DFT results

Within LDA, HfSTe (space group P3m1) is found to have a calculated band gap of 0.0 eV.